DFT results

Crystal, Symmetry, Case, Functional, Bromine Bader net charge at a total defect charge of +1 [e], Bromine Bader net charge at a total defect charge of 0 [e]
Ge₄SeS₃, No. 2, "Br_Se, atomically ordered alloy", r2SCAN+rVV10, -0.50, -0.52